pristine Ru(0001), reaction Ru(EtCp)2 → C14H17Ru* + H* (by C-H scission; Ru(EtCp)2 = bis(ethylcyclopentadienyl)ruthenium) at a full inhibitor layer of ethanethiol (bound by EtSH → C2H5S* + ½ H2; 6.3 per nm²), surface cell area 1.57 nm² / optB88-vdW//r2SCAN+rVV10 (remark: not checked against measurements) / reaction energy (from the separated reactants to the adsorbed products): 1.62 eV
reaction Rh(EtCp)(cod)* + O* → Rh(EtCp)* + cyclo[CH(O)CH2CH2CHCHCH2CH2CH]* on Rh(111), cod: 1,5-cyclooctadiene / optB88-vdW//rev-vdW-DF2 (remark: this method puts whole depositions too far uphill) / reaction energy (each species adsorbed separately): -0.78 eV
amorphous MoO3 with 4.1 OH/nm² (model of the native oxide on Mo), reaction O-[C6H11]* + MoCl5 → O-MoCl4* + [C6H11]Cl at a full inhibitor layer of 3-hexyne (bound by hexyne + H* → C6H11*; 2.7 per nm²), less one molecule per cell,, surface cell area 1.46 nm² / r2SCAN+rVV10 (remark: not checked against measurements; one patch of a glass that a learned potential made) / reaction energy (from the separated reactants to the separated products): 0.36 eV
elementary step CH3C* → CH3* + C* on Al-terminated θ-phase CuAl2(001) / r2SCAN+rVV10//rev-vdW-DF2 (remark: not checked against measurements) / reaction energy (each species adsorbed separately): 0.74 eV
decomposition of chemisorbed or physisorbed CH2C to surface-bound CHC and H on Al/Ir-terminated IrAl(110) / r2SCAN+rVV10//rev-vdW-DF2 (remark: not checked against measurements) / reaction energy (each species adsorbed separately): -0.23 eV
the reaction CH3CCH* → CH2CCH* + H* on Cu(111) / rev-vdW-DF2 (remark: not checked against measurements) / reaction energy (each species adsorbed separately): 0.76 eV
H-terminated Si(100)-(2×1), one H per surface dimer atom, reaction Si-H* + MoOF4 → Si-F* + MoHOF3, surface cell area 1.18 nm² / rev-vdW-DF2//r2SCAN+rVV10 (remark: not checked against measurements) / reaction energy (from the separated reactants to the adsorbed products): -0.20 eV / reaction energy (from the separated reactants to the separated products): 0.19 eV / desorption energy of the gaseous product: 0.39 eV
MoOI* → MoI* + O* on the Si-terminated (10-11) surface of hexagonal MoSi2 / optB88-vdW//rev-vdW-DF2 (remark: this method puts whole depositions too far uphill) / reaction energy (each species adsorbed separately): 0.17 eV
surface step CHCHCHCHC* + O* → CHCCHCHC* + OH* on the (111) face of nickel / rev-vdW-DF2 (remark: not checked against measurements) / reaction energy (each species adsorbed separately): -0.06 eV
wurtzite CoO(0001) with 5.7 bridging OH per nm² (a model of cobalt's native oxide), reaction O-H* + Hf(NEtMe)4 → O-Hf(NEtMe)3* + HNEtMe (Hf(NEtMe)4 = tetrakis(ethylmethylamido)hafnium), 1.40 nm² cell / optB88-vdW//r2SCAN+rVV10 (remark: not checked against measurements; this method nearly closes the oxide's gap) / reaction energy (from the separated reactants to the adsorbed products): -3.16 eV / reaction energy (from the separated reactants to the separated products): -2.41 eV / desorption energy of the gaseous product: 0.75 eV
conversion of adsorbed RhH(CO)2 and adsorbed hydrogen into adsorbed Rh(CO)2 and adsorbed H2 on Al/Rh-terminated RhAl(110) / rev-vdW-DF2 (remark: this method puts whole depositions too far uphill) / reaction energy (each species adsorbed separately): 0.03 eV
Mo(110) + 5.4 Cl nm⁻² (terrace), etch step *MoCl4 + *Cl → MoCl5(g) (the Mo is an adatom, and takes Cl from the terrace), 1.12 nm² supercell / rev-vdW-DF2//r2SCAN+rVV10 (remark: not checked against measurements; the open-shell product is less sure) / reaction energy (to the separated products): 5.80 eV / desorption energy of the gaseous product: 5.53 eV / desorption energy of the gaseous product (from its lowest adsorbed form found): 5.94 eV
clean germanium (001) surface with a 2×1 reconstruction, reaction PH3(g) → PH2* + H* (dissociative adsorption; PH2 goes to the Ge atom and H to the P atom) at the two atoms of one dimer (bare Ge and bare P), 2.56 nm² supercell / RPBE//r2SCAN+rVV10 (remark: not checked against measurements) / reaction energy (from the separated reactants to the product): -0.79 eV
splitting of AlH2(CH3)* into AlH2* and CH3* on the Al3Ta(110) surface with aluminum as the outermost layer / rev-vdW-DF2 (remark: this method puts whole depositions too far uphill) / reaction energy (each species adsorbed separately): 0.79 eV
amorphous Al2O3 with 7.2 OH per nm², reaction [C4H12NSi]* + Mo(cht)(CO)3 → [C4H12NSi]Mo(cht)(CO)2* + CO (Mo(cht)(CO)3 = tricarbonyl(cycloheptatriene)molybdenum) at a full inhibitor layer of bis(dimethylamino)dimethylsilane (bound by SiMe2(NMe2)2 + H* → SiC4H12N* + C2H7N; 1.8 per nm²), less one molecule per cell,, 1.11 nm² cell / r2SCAN+rVV10 (remark: not checked against measurements; one patch of a glass that a learned potential made; the slab has a lower form) / reaction energy (from the separated reactants to the separated products): 0.62 eV
the reaction Ir(cod)(Cp)* + H* → Ir(cod)* + CpH* on Ir(111), cod: 1,5-cyclooctadiene / optB88-vdW//rev-vdW-DF2 (remark: this method puts whole depositions too far uphill) / reaction energy (each species adsorbed separately): -2.50 eV
conversion of adsorbed Al(CH3)2 and adsorbed ScCl3 into adsorbed Al(CH3)2Cl and adsorbed ScCl2 on Al/Sc-terminated Al3Sc(111) / RPBE//rev-vdW-DF2 (remark: this method puts whole depositions too far uphill) / reaction energy (each species adsorbed separately): 0.75 eV
the reaction CH3CH(CH3)NHCCH* → CH3CH(CH3)NCCH* + H* on Co/Si-terminated CoSi(100) / optB88-vdW//rev-vdW-DF2 (remark: not checked against measurements) / reaction energy (each species adsorbed separately): 0.07 eV
Al(CH3)2 + TiCl4 → Al(CH3)2Cl + TiCl3 reaction with all species adsorbed on Al-terminated Al3Ti(110) / r2SCAN+rVV10//rev-vdW-DF2 (remark: this method puts whole depositions too far uphill; an adsorbate has partly split; may include the slab's own magnetism) / reaction energy (each species adsorbed separately): 0.41 eV
splitting of SiClOH* into OH* and SiCl* on the Mo3Si(110) surface with silicon as the outermost layer / r2SCAN+rVV10//rev-vdW-DF2 (remark: not checked against measurements) / reaction energy (each species adsorbed separately): 0.23 eV
reaction CH3NH2* → CH2NH2* + H* on Si-terminated ZrSi2(021) (axes c < a < b) / rev-vdW-DF2 (remark: not checked against measurements) / reaction energy (each species adsorbed separately): -0.67 eV
clean (100) surface of TiN, reaction Mo(NtBu)2(NMe2)2 → Mo(NtBu)2(NMe2)* + NMe2* (Mo(NtBu)2(NMe2)2 = bis(tert-butylimido)bis(dimethylamido)molybdenum) at a full inhibitor layer of acetic acid (bound by AcOH → C2H3O2* + ½ H2; 5.6 per nm²), surface cell area 1.78 nm² / optB88-vdW//r2SCAN+rVV10 (remark: not checked against measurements; a surface atom is drawn up, over an unknown barrier; the inhibitors move aside, over an unknown barrier) / reaction energy (from the separated reactants to the adsorbed products): 2.54 eV
the reaction Co(CH2CHCH2)(CO)2* → Co(CH2CHCH2)(CO)* + CO* on Al/Co-terminated CoAl(110) / optB88-vdW//rev-vdW-DF2 (remark: this method puts whole depositions too far uphill) / reaction energy (each species adsorbed separately): -0.19 eV
elementary step *SiHN(C(CH3)(NCH3))(CH3) → *SiN(C(CH3)(NCH3))(CH3) + *H over IrSi(011) (Si-terminated, cell with b < a < c) / optB88-vdW//rev-vdW-DF2 (remark: not checked against measurements) / reaction energy (each species adsorbed separately): 0.05 eV
a-SiOC (9 at.% C, H-free, Si42C10O64 supercell), reaction Si-C + NH3 → Si-NH2 + H-C of one molecule with one Si-C bond, mean from a sample of 3 typical bonds / PBE0-D3(BJ) on r2SCAN+rVV10 geometries (remark: the same calculation in r2SCAN+rVV10 missed its lab check on reaction energies; the glass is a bond-switching model) / reaction energy (from the free gas and the empty glass, negative if favourable): 0.93 eV
TaCl4* → TaCl3* + Cl* on the N-terminated ε-TaN(10-11) surface / rev-vdW-DF2 (remark: this method puts whole depositions too far uphill) / reaction energy (each species adsorbed separately): -0.67 eV
clean Ge(001)-2×1, reaction GaCl3(g) → GaCl2* + Cl* (dissociative adsorption; the two halves go to opposite ends of two neighbouring dimers) at whichever two nearby dimer atoms give the lowest path (bare Ge and bare Ge), 2.56 nm² cell / r2SCAN+rVV10 (remark: not checked against measurements; other bonds change too) / reaction energy (from the separated reactants to the product): -2.37 eV
Si0.5Ge0.5(100)-(2×1):H (1 H per dimer atom), reaction Si-H* + SiH2Cl2 → Si-Cl* + SiH3Cl, surface cell area 1.22 nm² / r2SCAN+rVV10 (remark: not checked against measurements; one random arrangement of the alloy) / reaction energy (from the separated reactants to the adsorbed products): -0.23 eV / reaction energy (from the separated reactants to the separated products): 0.02 eV / desorption energy of the gaseous product: 0.25 eV
splitting of SiICH3* into CH3* and SiI* on the TaSi2(10-12) surface with silicon as the outermost layer / optB88-vdW//rev-vdW-DF2 (remark: not checked against measurements) / reaction energy (each species adsorbed separately): -0.31 eV
dried a-SiO2 with strained, exposed Si sites and 1.4 free OH/nm², reaction MoO2Cl2 → MoO2Cl2* (in which the surface's O-Si bond parts) at a full inhibitor layer of butanethiol (bound by BuSH → C4H9S* + H*; 0.7 per nm²), surface cell area 1.45 nm² / ωB97M-V//r2SCAN+rVV10 (remark: not checked against measurements; one patch of a glass that a learned potential made; the slab has a lower form) / reaction energy (from the separated reactants to the adsorbed products): -1.40 eV
a-TiO2 (4.1 OH/nm²), reaction O-H* + MoO2Br2 → O-MoOBr2(OH)*, surface cell area 1.46 nm² / rev-vdW-DF2//r2SCAN+rVV10 (remark: not checked against measurements; one patch of a glass that a learned potential made) / reaction energy (from the separated reactants to the adsorbed products): -0.93 eV
N(CH3)2* ⟶ CH3NCH2* + H* at the Si-terminated (011) facet of RhSi (MnP structure type, lattice constants b < a < c) / r2SCAN+rVV10//rev-vdW-DF2 (remark: not checked against measurements) / reaction energy (each species adsorbed separately): 0.54 eV